Simulation summary

* L12 Fe3Ga (space group Pm-3m), no spin: DFT-PBE computed band gap Eg 0.00 eV